Computed values

Sr on Ge(001) by r²SCAN -> interface energy -1.69 J/m²